First-principles data

Calculations on LaPt2Zn3 (space group C2/m) with r2SCAN yield a bandwidth of hyperbolic dispersion of 0.00 eV and a mean ε2 over 800–2500 nm (interband only, no Drude term) of 45.
Calculations on Mg3Ir2CuIn3 (space group P-62m) with r2SCAN yield a bandwidth of hyperbolic dispersion of 0.00 eV and a mean ε2 over 800–2500 nm (interband only, no Drude term) of 50.
Calculations on Ta5Nb4Pd (space group P4/mmm) with r2SCAN yield a bandwidth of hyperbolic dispersion of 0.00 eV and a mean ε2 over 800–2500 nm (interband only, no Drude term) of 51.
Calculations on SrAgAl3 (space group I4mm) with r2SCAN yield a bandwidth of hyperbolic dispersion of 0.00 eV and a mean ε2 over 800–2500 nm (interband only, no Drude term) of 21.
With r2SCAN, we obtain for MgRuAl11 (space group C2/m) a bandwidth of hyperbolic dispersion of 0.00 eV and a mean ε2 over 800–2500 nm (interband only, no Drude term) of 77.
With r2SCAN, we obtain for Hf4IrGa3 (space group Pmm2) a bandwidth of hyperbolic dispersion of 0.00 eV and a mean ε2 over 800–2500 nm (interband only, no Drude term) of 41.
Calculations on CaYPtAu (space group Amm2) with r2SCAN yield a bandwidth of hyperbolic dispersion of 0.00 eV and a mean ε2 over 800–2500 nm (interband only, no Drude term) of 33.
With r2SCAN, we obtain for DyZnIn (space group P63/mmc) a bandwidth of hyperbolic dispersion of 0.00 eV and a mean ε2 over 800–2500 nm (interband only, no Drude term) of 27.
With r2SCAN, we obtain for ScZn2Al (space group P4/mmm) a bandwidth of hyperbolic dispersion of 0.00 eV and a mean ε2 over 800–2500 nm (interband only, no Drude term) of 24.
Calculations on Sr2Ir4Ge3Sb (space group P-4m2) with r2SCAN yield a bandwidth of hyperbolic dispersion of 0.00 eV and a mean ε2 over 800–2500 nm (interband only, no Drude term) of 34.
Calculations on Mg8Zn2In (space group Immm) with r2SCAN yield a bandwidth of hyperbolic dispersion of 0.00 eV and a mean ε2 over 800–2500 nm (interband only, no Drude term) of 57.
With r2SCAN, we obtain for Y3Pd7Si4 (space group C2/m) a bandwidth of hyperbolic dispersion of 0.00 eV and a mean ε2 over 800–2500 nm (interband only, no Drude term) of 40.
Calculations on Cu5ZnP (space group P4/mmm) with r2SCAN yield a bandwidth of hyperbolic dispersion of 0.00 eV and a mean ε2 over 800–2500 nm (interband only, no Drude term) of 27.
With r2SCAN, we obtain for CrRuPt2 (space group P4/mmm) a bandwidth of hyperbolic dispersion of 0.00 eV and a mean ε2 over 800–2500 nm (interband only, no Drude term) of 53.
Calculations on RbAg4Br7 (space group Immm) with r2SCAN+rVV10 yield a bandwidth of hyperbolic dispersion of 0.35 eV and a mean ε2 over 800–2500 nm (interband only, no Drude term) of 6.1.
Calculations on In2Sn (space group R-3m) with r2SCAN yield a bandwidth of hyperbolic dispersion of 0.00 eV and a mean ε2 over 800–2500 nm (interband only, no Drude term) of 63.
With r2SCAN, we obtain for Ni3Ga2Al2 (space group R-3m) a bandwidth of hyperbolic dispersion of 0.00 eV and a mean ε2 over 800–2500 nm (interband only, no Drude term) of 28.
With r2SCAN, we obtain for CuGa2 (space group I4/mcm) a bandwidth of hyperbolic dispersion of 0.00 eV and a mean ε2 over 800–2500 nm (interband only, no Drude term) of 33.
With r2SCAN, we obtain for Y3Rh2In3 (space group P-62m) a bandwidth of hyperbolic dispersion of 0.00 eV and a mean ε2 over 800–2500 nm (interband only, no Drude term) of 49.
With r2SCAN, we obtain for Zr6Rh5Ir (space group Immm) a bandwidth of hyperbolic dispersion of 0.00 eV and a mean ε2 over 800–2500 nm (interband only, no Drude term) of 36.
Calculations on NiCu5Al2 (space group Pbam) with r2SCAN yield a bandwidth of hyperbolic dispersion of 0.00 eV and a mean ε2 over 800–2500 nm (interband only, no Drude term) of 21.
Calculations on BaPdZn3 (space group Cmcm) with r2SCAN yield a bandwidth of hyperbolic dispersion of 0.00 eV and a mean ε2 over 800–2500 nm (interband only, no Drude term) of 40.
With r2SCAN, we obtain for PtAu2Zn6 (space group Fmmm) a bandwidth of hyperbolic dispersion of 0.00 eV and a mean ε2 over 800–2500 nm (interband only, no Drude term) of 43.
With r2SCAN, we obtain for Sc5Ga2Ge2 (space group Cmce) a bandwidth of hyperbolic dispersion of 0.00 eV and a mean ε2 over 800–2500 nm (interband only, no Drude term) of 38.
With r2SCAN, we obtain for monoclinic V6C5 (space group C2/m) a bandwidth of hyperbolic dispersion of 0.00 eV and a mean ε2 over 800–2500 nm (interband only, no Drude term) of 46.
With r2SCAN, we obtain for ZrCrB (space group P4/nmm) a bandwidth of hyperbolic dispersion of 0.00 eV and a mean ε2 over 800–2500 nm (interband only, no Drude term) of 36.
Calculations on Ni7AlSn2As2 (space group I4/mmm) with r2SCAN yield a bandwidth of hyperbolic dispersion of 0.00 eV and a mean ε2 over 800–2500 nm (interband only, no Drude term) of 44.
Calculations on MoRh5In4 (space group P4/mmm) with r2SCAN yield a bandwidth of hyperbolic dispersion of 0.00 eV and a mean ε2 over 800–2500 nm (interband only, no Drude term) of 36.
With r2SCAN, we obtain for Nb4C2PS (space group P-6m2) a bandwidth of hyperbolic dispersion of 0.00 eV and a mean ε2 over 800–2500 nm (interband only, no Drude term) of 48.
With r2SCAN, we obtain for LaYZn2Ga2 (space group P3m1) a bandwidth of hyperbolic dispersion of 0.00 eV and a mean ε2 over 800–2500 nm (interband only, no Drude term) of 35.
With r2SCAN, we obtain for RhZn5 (space group Cmmm) a bandwidth of hyperbolic dispersion of 0.00 eV and a mean ε2 over 800–2500 nm (interband only, no Drude term) of 32.
With r2SCAN, we obtain for Zr4RhSi (space group I422) a bandwidth of hyperbolic dispersion of 0.00 eV and a mean ε2 over 800–2500 nm (interband only, no Drude term) of 56.